Simulation summary

According to r2SCAN with semicore states, an O atom (bonded to 4 Zn at 1.91 to 1.97 Å) in a-GaZnO (Ga:Zn = 1:5) (pristine, quenched model 1) (remark: such values missed their lab check; a learned potential made the glass) has a quadrupole coupling C_Q of ¹⁷O of 0.93 MHz.
At the r2SCAN+rVV10 level, a C atom (bonded to 3 H and Pt; 5.4 Å above the adsorbate-free surface's top heavy atom) of intact adsorbed Pt(MeCp)Me3 on Ir(111), with a quarter layer of O in fcc hollows (2×2) (coverage 0.98 per nm²) shows a bond length C-H of 1.09 Å and a bond length C-Pt of 2.05 Å.
At the transition-state theory on r2SCAN+rVV10 level, the reaction Si-Si + H2O → Si-OH + H-Si of one molecule with one Si-Si bond in hydrogenated amorphous silicon, with 10% H (modelled as H12Si108) (at one 2.43 Å bond picked for a low transition state and for a low product, with the attacked Si bonded to 4 Si, and the leaving Si to 4 Si at angles of 62°, 91° and 119° to the bond) (remark: not checked against measurements; a learned potential made the glass; may be several orders of magnitude too high; the highest of 2 saddles; no tunnelling or back reaction) shows a log10 of the rate constant in s⁻¹ (once the molecule is beside the bond, 25 °C) of 2.9.
According to DFT (r2SCAN), an In atom (bonded to 5 O; 3.98 Å from the defect) at an O vacancy holding one H (charge -1; as H on metal; the missing O was bonded to 1 In, 1 Ga and 2 Zn; nearest metals Zn at 1.9 Å, Ga at 1.9 Å, In at 2.3 Å, Zn at 2.4 Å and Ga at 3.5 Å) in amorphous InGaZnO4 of low density (5.53 g/cm³) (remark: not checked against measurements; a learned potential made the glass; it may ionize in a larger cell; metals trap two of the electrons, and in HSE06 such forms are almost never as stable as charge +1; without the cell's charged background, about 0.2 eV higher per unit of positive charge; with the core hole its sign may differ) has an initial-state In 1s binding-energy shift (relative to its element's mean in the defect-free film) of -0.32 eV and an initial-state In 1s binding-energy shift (relative to the same atom without the defect) of 0.07 eV.
According to dielectric-dependent range-separated hybrid r2SCAN, Ga_Se defect in a free-standing 2H-WSe2 monolayer (remark: such values missed their lab check) has a transition level above valence band (+1/0) of 0.78 eV, a transition level below conduction band (+1/0) of 1.80 eV, a transition level relative to the vacuum level (+1/0) of -4.99 eV, a transition level above valence band (0/-1) of 1.39 eV, a transition level below conduction band (0/-1) of 1.19 eV and a transition level relative to the vacuum level (0/-1) of -4.38 eV.
At the DFT-LDA level, polar orthorhombic (Pca21) HfO2 with Sc on 18.8% of the cation sites and compensating vacancies on 4.69% of the O sites (stress-free, one quasi-random Hf26Sc6O61 cell, single domain, axis 1 the long one and 3 along the polarization as counted from fluorite) (remark: not checked against measurements; the polar phase is strongly distorted; a more distorted form of the stress-free polar phase is lower; functionals disagree widely) shows a piezoelectric constant d33 of 2.2 pm/V and a piezoelectric constant d33,f of a clamped film (along c) of 4.83 pm/V.
At the rev-vdW-DF2 level, the band of the Hf-Cl stretch of Cl bonded to Hf (one mode per cell) at the reacting site after the step HfCl4 → HfCl3* + Cl* on adsorbate-free Mo(110) (cell area 1.1 nm²) (remark: the product may have lower forms) shows a mean length of the stretching bonds of 2.342 Å.
At the B3LYP-D4/C-PCM level, the first transition state in the aqueous cleavage of the Si-H bond of Si(OSiH3)3-H (a cluster model of silicon's native oxide) by HF2⁻ with NH4⁺ (3 further explicit waters, etchant at 1 mol/L, its parts already together, associative path; at this point: Si-F forms) shows a Si-H distance (bond to the leaving group) of 1.456 Å, a magnitude of the imaginary frequency of 92 cm-1, a Si-F distance (forming bond) of 2.329 Å and an angle between the forming bond and the bond to the leaving group of 74 degrees.
At the binary-encounter-Bethe (BEB) theory on Hartree-Fock orbitals with an ωB97M-V threshold level, gaseous Zn(allyl)2 (name: bis(allyl)zinc) (remark: not checked against measurements) shows an electron-impact ionization rate coefficient (Maxwellian electrons, kT = 2 eV) of 7.7e-16 m³/s, an electron-impact ionization rate coefficient (Maxwellian electrons, kT = 3 eV) of 4.9e-15 m³/s, an electron-impact ionization rate coefficient (Maxwellian electrons, kT = 5 eV) of 2.7e-14 m³/s and an electron-impact ionization rate coefficient (Maxwellian electrons, kT = 10 eV) of 1.3e-13 m³/s.
At the PBE0-D3(BJ)/SMD//B3LYP-D4 level, the aqueous cleavage of the B-O bond of B(OH)2-OPO(OH)2 (a cluster model of borophosphosilicate glass) by HF2⁻ (microsolvated by 3 extra waters, 1 mol/L etchant, associative route) (remark: this method missed its lab check) shows a Gibbs energy of the reactant complex relative to the separated reactants (25 °C) of -37.5 kJ/mol, a Gibbs energy of the first transition state relative to the separated reactants (B-F forms and H transfer, 25 °C) of 1.1 kJ/mol, a Gibbs energy of the intermediate relative to the separated reactants (adduct, 25 °C) of -33.4 kJ/mol, a Gibbs energy of the second transition state relative to the separated reactants (B-O breaks, 25 °C) of -13.6 kJ/mol and a Gibbs energy of the product complex relative to the separated reactants (25 °C) of -44.9 kJ/mol.
According to RPBE-D3//r2SCAN+rVV10, MeOH adsorbed on bare hexagonal La2O3(0001) (0.83 intact molecules per nm²) (remark: at best metastable, as a reacted form is lower in r2SCAN+rVV10) has an adsorption energy (negative if bound) of -0.62 eV.
At the transition-state theory on r2SCAN+rVV10 level, MoCl5 adsorbed on a full inhibitor layer of butylphosphonic acid (bound by BuPO3H2 + OH* → PC4H10O3* + H2O; 0.7 per nm²) on methylated amorphous SiO2 with 2.8 Si-CH3/nm² and 1.4 OH/nm² (model of SiOCH) (1.45 nm² supercell) (remark: not checked against measurements; one patch of a glass that a learned potential made; the slab may have a lower form; with estimated vibrations) shows a Arrhenius activation energy of molecular desorption (400 °C) of 1.40 eV, a log10 of the prefactor of molecular desorption in s⁻¹ (400 °C) of 17.8, a log10 of the rate constant of molecular desorption in s⁻¹ (250 °C) of 4.2, a log10 of the rate constant of molecular desorption in s⁻¹ (400 °C) of 7.3 and a log10 of the rate constant of molecular desorption in s⁻¹ (550 °C) of 9.2.